Simulation summary

r2SCAN run on Ni5As in C2/m, Zn substituting for As, 1 in 6 finished: length of lattice vector a = 4.985 Å, b = 6.968 Å, unit-cell edge length c = 7.557 Å, average bond length at the dopant site (8 nearest neighbors) = 2.501 Å, lattice volume change on a per-atom basis = -0.729 %
r2SCAN run on Cl₄FTiTl₂ in P4/mmm, Br on the Cl site, 1 in 16 finished: total spin moment ms of the cell = 4 μB, largest atomic spin magnetic moment = 0.741 μB
LDA (VWN) run on GeMnY, (001) slab, about 14 Å thick (on the ordered crystal's own axes) finished: calculated Eg = 0.00 eV
r2SCAN run on Cr₂FePt₉ in P4/mmm, neutral Pt-on-Cr antisite, 48-atom cell finished: average nearest-neighbor outward relaxation at the defect site = 0.030 Å, max. displacement of host atoms = 0.035 Å